compound & space group & method & calculated band gap [eV] \\
\hline
LaCePt$_{8}$In$_{2}$ & P$\bar{4}$m2, #115 & r2SCAN+rVV10 & 0.00 \\